| compound | symmetry | system | method | remark | result |
|---|---|---|---|---|---|
| hexagonal lanthanum sesquioxide | P-3m1, no. 164 | F–Zr defect pair (F(O)–Zr(La)), charge -1, spin 1/2, on the O site with 6 La at a mean 2.73 Å, about C1 symmetry, nucleus: La with 7 O at 2.30 to 2.92 Å, 3.68 Å from the atom with the most spin | r2SCAN on HSE06 geometries | the cell is far too small for this state | net spin on the atom (in its Voronoi cell) 0.087 electrons |
| amorphous mixed oxide of indium, gallium and zinc in the atomic proportions 3:2:1 | - | O atom (bonded to 1 In and 2 Ga at 1.83 to 2.12 Å), pristine structure from quench run 6 | r2SCAN with semicore states | such values missed their lab check; a learned potential made the glass | quadrupole coupling C_Q of ¹⁷O 5.07 MHz |
| cubic diindium trioxide | - | F–vacancy defect pair (F(O)–V(In)), In site with 6 O ligands, mean bond length 2.19 Å, net spin moment 1 μB when the charge is -1 and 0 μB when it is -2 | hybrid DFT (HSE06) | one charge is never the lowest (negative U) | transition level above valence band (-1/-2) 1.64 eV; transition level below conduction band (-1/-2) 0.97 eV |
| Cu2Al3 | P-3m1 | free-standing 0.74 nm diameter [2-1-10] nanowire, 12 atoms per repeat, as Al7Cu5 | DFT (r2SCAN) | not checked against measurements; partly reconstructed from the ideal cut | excess energy over the bulk crystal (0 K, surplus atoms referred to Cu metal) 0.760 eV/atom; excess energy per nominal surface area (0 K, surplus atoms referred to Cu metal) 1.54 J/m² |
| W substituting for Si at the coincidence interface of C54 TiSi2(001) with Si-terminated 3C-SiC(111) | - | one solute atom per 0.59 nm², matched at 3:7 surface cells, rotated by 10.7°, SiC strained by 1.6% and 1%, with a the shortest axis and c the longest | DFT (r2SCAN) | not checked against measurements; an idealized interface, with no sites tried inside the SiC | segregation energy from a substitutional site in bulk TiSi2 (negative if bound) (most stable site) -2.73 eV |
| Al3Zr4 | P6/mmm, no. 191 | O–vacancy defect pair (O(i)–V(Zr)), V_Zr on the 2e site | DFT (r2SCAN) | not checked against measurements; a lower pair with a displaced host atom isn't counted | formation energy relative to that of O's most stable site (extreme Zr-rich limit, where a native defect costs no energy) 2.46 eV; formation energy relative to that of O's most stable site (extreme Al-rich limit, where a native defect costs no energy) 1.12 eV; formation energy relative to that of O's most stable site (chemical potentials midway between their two extremes) 1.79 eV |
| amorphous mixed oxide of indium, gallium and zinc in the atomic proportions 4:1:1 | - | O atom (of a hydroxyl; neighbours In at 2.16 Å (which has 6 O), In at 2.32 Å (6 O), In at 2.48 Å (6 O); H at 0.983 Å; 0.98 Å from the defect) at interstitial H (charge -1; as a hydroxyl; nearest metals In at 2.5 Å, In at 2.5 Å, Zn at 2.5 Å, In at 2.8 Å and In at 3.0 Å) | HSE06 on r2SCAN geometries | such values missed their lab check; a learned potential made the glass; metals trap two of the electrons, and in HSE06 such forms are almost never as stable as charge +1; includes a lasting rearrangement of the glass | quadrupole coupling C_Q of ¹⁷O -5.49 MHz; field-gradient asymmetry η 0.62 |
| gaseous BMe3(SMe2) | - | name: (dimethyl sulfide)trimethylboron | ωB97M-V//ωB97X-D3(BJ) | not checked against measurements; spin-contaminated; the ion is at best metastable | anion vertical detachment energy (the anion is in loosely held pieces) 3.07 eV |
| (101)-oriented alpha-cristobalite SiO2 with 4.9 Q3 Si-OH surface sites per nm² | - | band of the C-C stretch of CH bonded to two C and Hf (mixed with the bend of CH bonded to two C and Hf; the higher in wavenumber of 2 such; 4 modes per cell) at the reacting site after the step O-Hf(C5H5)2Cl* + H2O → O-Hf(C5H5)2(OH)* + HCl (earlier: HfCp2Cl2 binds at O-H and loses Cl as HCl), in-plane cell area of 1.6 nm² | rev-vdW-DF2 | such values missed their lab check in r2SCAN+rVV10; the product may have lower forms | harmonic wavenumber (intensity-weighted mean) 1364 cm-1 |
| the aqueous conversion of [Sn(C2H3N3)2(H2O)3]²⁺ (roughly square pyramidal, singlet, ligand bound by 2 ring N, protonated at ring N ×2) to [Sn(C2H3N3)2(H2O)2]²⁺ (seesaw, singlet, ligand bound by 2 ring N, protonated at ring N ×2) | - | balanced by liquid water; ligand, in any protonation state: 1,2,4-triazole | ωB97M-V/SMD//B3LYP-D4 with no outer waters | not checked against measurements | standard Gibbs energy change at 25 °C -7.9 kJ/mol |
| dissociation of adsorbed MoOF4 into adsorbed MoOF3 and F on Mo(321) | - | - | harmonic transition-state theory on RPBE//rev-vdW-DF2 | it probably has a faster way to split; no saddle, as the path falls straight to the products; further bonds break past the saddle | log10 of the forward rate constant in s⁻¹ (200 °C) 11.9; log10 of the forward rate constant in s⁻¹ (300 °C) 12.1; log10 of the forward rate constant in s⁻¹ (400 °C) 12.2; log10 of the backward rate constant in s⁻¹ (300 °C, per site at unit coverages) -0.6; log10 of the reaction probability per collision from the gas (300 °C) 0.0 |
| wurtzite GaN with Ca on 16.7% of the cation sites and Zr on 16.7% of the cation sites | - | (0001) film at 0% biaxial strain, one quasi-random Ga32Ca8Zr8N48 cell, single domain | DFT (PBEsol) | the same calculation in r2SCAN+rVV10 missed its lab check | piezoelectric constant d33,f of a clamped film (along its normal) 7.24 pm/V |
| gas-phase dissociation Cu(nacnac)(C2H4)⁻ (rearranged) → Cu(C2H4) + nacnac⁻ | - | nacnac: N,N'-dimethyl-2,4-pentanediiminato | ωB97M-V//ωB97X-D3(BJ) | not checked against measurements; the ion is at best metastable | dissociation energy at 0 K 2.22 eV |
| monoclinic ZrO2 | P21/c | F on O's site next to N on O's site, charge -1, spin 1/2, on the O site with 4 Zr at a mean 2.21 Å and the O site with 3 Zr at a mean 2.09 Å, about C1 symmetry, nucleus: O with 4 Zr at 2.14 to 2.30 Å, 2.14 Å from the atom with the most spin | hybrid DFT (HSE06) | - | isotropic ¹⁷O hyperfine coupling a 0.44 MHz; axial ¹⁷O hyperfine coupling b (A∥ = a + 2b) -6.43 MHz; quadrupole coupling eQVzz/h of ¹⁷O 0.31 MHz; field-gradient asymmetry η 0.66; net spin on the atom (in its Voronoi cell) 0.076 electrons; net p spin on the atom (in its PAW sphere) 0.016 electrons |
| the aqueous cleavage of the Si-H bond of Si(SiH3)2(OH)-H (a cluster model of silicon) by water (helped by H3PO4) | - | 3 further explicit waters, etchant at 1 mol/L, associative path | ωB97M-V/SMD//B3LYP-D4 | this method missed its lab check | electronic energy of the product complex relative to the separated reactants -86.9 kJ/mol |
| Ga2O3 in the amorphous phase | - | O atom (bonded to 3 Ga; 3.21 Å from the defect) at interstitial H (charge -1; as a hydroxyl; nearest metals Ga at 2.3 Å, Ga at 2.5 Å, Ga at 2.7 Å, Ga at 2.8 Å and Ga at 3.0 Å) | LAK on r2SCAN geometries | such values missed their lab check; a learned potential made the glass; metals trap two of the electrons; includes a lasting rearrangement of the glass | quadrupole coupling C_Q of ¹⁷O 3.47 MHz |
| rhombohedral diantimony tritelluride | R-3m, no. 166 | Co replacing Sb (Co(Sb)) | r2SCAN+rVV10 | - | distance from the Co atom to its nearest neighbour, Te (charge -1) 2.72 Å; displacement of the Co atom from the lattice site (charge -1) 0.12 Å; distance from the Co atom to its nearest neighbour, Te (charge -2) 2.69 Å; displacement of the Co atom from the lattice site (charge -2) 0.11 Å |
| Al(CH3CH(CH2)CH3)3Cl adsorbed on Al/Cu-terminated θ-CuAl2(101) | - | - | optB88-vdW//rev-vdW-DF2 | the same calculation in rev-vdW-DF2 missed its lab check | formation energy (against Al(s), CH4(g), HCl(g) and H2(g)) 4.81 eV |
| Ir(CH2CHCH2)3 on O-precovered Ir(111) (5.0 O/nm²) | - | in-plane cell area 1.61 nm² | RPBE//rev-vdW-DF2 | the same calculation in rev-vdW-DF2 missed its lab check on clean surfaces | adsorption energy (negative if bound) 0.27 eV; change in adsorption energy from the clean surface (positive if weaker) 0.11 eV |
| the aqueous oxidation of the Si-Si bond of Si(OH)3-SiH2BH3⁻ (a cluster model of boron-doped silicon) by HO2⁻ | - | 3 further explicit waters, etchant at 1 mol/L, multistep oxidation | PBE0-D3(BJ)/SMD//B3LYP-D4 | this method missed its lab check; the change with temperature is unreliable; continuum solvation is poor at so high a charge | log10 of the Eyring rate per bond in s⁻¹ (80 °C, 1 mol/L of etchant) 2.5 |
| amorphous mixed oxide of indium, gallium and zinc in the atomic proportions 1:2:1 | - | Ga atom (bonded to 5 O; 2.63 Å from the defect) at interstitial H (charge -1; as H on metal; nearest metals Zn at 1.6 Å, Ga at 1.8 Å, Ga at 2.6 Å, Ga at 3.2 Å and In at 3.2 Å) | HSE06 on r2SCAN geometries | such values missed their lab check; a learned potential made the glass; usually not the lowest form at this charge; includes a lasting rearrangement of the glass | quadrupole coupling C_Q of ⁷¹Ga -17.9 MHz |
| uncovered (111) face of platinum | - | Ta atom (in Cl4Ta; bonded to 4 Cl, and to 3 Pt of the surface) of the adsorbed product of the step TaCl5 → TaCl4* + Cl*, adsorption density 0.94 nm⁻² | RPBE ΔSCF on r2SCAN+rVV10 geometries | its lab check passed, but had no case like this; the program warned about the relaxation's electronic state; its calibration, in a metal, may not carry over; the product may have lower forms; less sure for a transition metal in a compound | core-level Ta 4f7/2 binding energy (from the Fermi level, calibrated to one measured line) 24.48 eV |
| 4H-carborundum | - | S–Ti defect pair (S(C)–Ti(Si)), 4H polytype, charge 0, spin 1, on the quasi-cubic site of C and the quasi-cubic site of Si, about C3v symmetry, nucleus: Si with 4 C at 1.83 to 1.94 Å, 2.71 Å from the atom with the most spin, mean of 3 alike | DD-PBE0 on HSE06 geometries | the isotropic part lacks core polarization | isotropic ²⁹Si hyperfine coupling a -11.6 MHz; axial ²⁹Si hyperfine coupling b (A∥ = a + 2b) -0.40 MHz |
| AlH2(acac) adsorbed on Al/Cu-terminated η2-CuAl(001) (axes b < c < a) | - | acac: acetylacetonate | optB88-vdW//rev-vdW-DF2 | the same calculation in rev-vdW-DF2 missed its lab check | adsorption energy (negative if bound) -2.89 eV; formation energy (against Al(s), CH4(g), H2O(g) and H2(g)) 1.00 eV |
| amorphous SiBCN with 8% H (modelled as Si28B24N54C8H10) | - | reaction Si-N + HBr → Si-Br + H-N of one molecule with one Si-N bond, at one 1.69 Å bond picked as typical, with the attacked Si bonded to 3 N and 1 C, and the leaving N to 1 H and 2 Si at angles of 110° and 123° to the bond | r2SCAN+rVV10 | this method missed its lab check on reaction energies; the glass is a bond-switching model; other bonds change too; this glass's gap and easiest reactions may be those of defects; the molecule splits at another bond first | reaction energy (from the free gas and the empty glass, negative if favourable) 3.42 eV |
| amorphous mixed oxide of indium, gallium and zinc in the atomic proportions 3:1:1 | - | O atom (bonded to 3 In and 1 Zn; 3.12 Å from the defect) (the higher in coupling of 2 such) at an O vacancy holding one H (charge -1; as H on metal; the missing O was bonded to 2 In and 2 Zn; nearest metals Zn at 1.8 Å, Zn at 1.9 Å, In at 2.1 Å, In at 2.6 Å and Zn at 3.7 Å) | LAK on r2SCAN geometries | such values missed their lab check; a learned potential made the glass; it may ionize in a larger cell; metals trap two of the electrons, and in HSE06 such forms are almost never as stable as charge +1 | quadrupole coupling C_Q of ¹⁷O 1.59 MHz |
| cubic yttrium sesquioxide | Ia-3, no. 206 | Y monovacancy (V(Y)), Y site with 6 O ligands, mean bond length 2.28 Å, net spin moment 3 μB when the charge is +2 and 2 μB when it is +1 | DFT (r2SCAN) | the spin is unsure; one charge would lose its carrier to a band; the host also self-traps holes; such energies were too low in their lab check | vertical photoionization energy (hole release from charge +2) 0.63 eV |
| neutral aqueous hydrolysis of NbO(OH)2–ONbO(OH)2 (a cluster mimicking Nb2O5) at the Nb–O bond | - | +3 explicit H2O, pure H2O, hydrolysis | ωB97M-V/SMD//B3LYP-D4 | this method missed its lab check; the metal has fewer neighbors than in many solids, so may react far more easily than its film; the metal may hold too few waters; ωB97M-V's barriers on metals are below measured ones; forms with a further bridge, which can be much lower, were left out | Gibbs energy barrier at 25 °C (largest rise from the reactants or any minimum reached first) 42.4 kJ/mol; log10 of the Eyring rate per bond in s⁻¹ (25 °C, in pure water) 5.4 |
| rhombohedral perovskite lanthanum aluminium oxide | - | Al monovacancy (V(Al)), spin-polarized, total moment 1 μB at charge state 0 and 0 μB at charge state -1 | HISS + one-dimensional multiphonon theory with HSE06 coupling | the same atoms are lower as another defect; one charge is never the lowest (negative U); near or past the s-wave limit, so it only shows fast capture; such values missed their lab check badly, and real capture can be far faster | direct multiphonon capture cross-section at 300 K (hole capture at charge -1) 8.2e-14 cm² |
| [Ru(H2PO4)3(H2O)3] (solvent: water) | - | octahedral, doublet, ligand bound by 3 phosphoryl O, protonated at phosphoryl O ×6; ligand, in any protonation state: phosphate | B3LYP-D4/C-PCM with no outer waters | - | highest harmonic wavenumber 3784 cm-1 |
| an O vacancy with added F near the interface of monoclinic HfO2(001) on amorphous SiO2 | - | 0.2 Å into the monoclinic HfO2 from interface 1 | TASK | one site in one model; shallow levels aren't counted; the defect moves or rebonds away from this site; includes a wider rearrangement of the stack; its depth differs with its charge | stable charge with the Fermi level at the VBM of monoclinic HfO2 1 e; stable charge with the Fermi level at the CBM of monoclinic HfO2 -1 e |
| polar Pca2₁ phase of Hf0.5Zr0.5O2 with 6.25 cat.% Sr and compensating vacancies on 3.12% of O sites | - | (111) thin film, in-plane biaxial strain +2%, one Hf15Zr15Sr2O62 quasirandom supercell, homogeneous ferroelectric switching along the polar/spacer layer-exchange path | DFT (r2SCAN) | not checked against measurements | switching barrier 38.2 meV per formula unit; energy of the reversed state relative to the start, with the dopants left in place 33.6 meV per formula unit; spontaneous polarization (half the charge switched along c) 28.9 μC/cm² |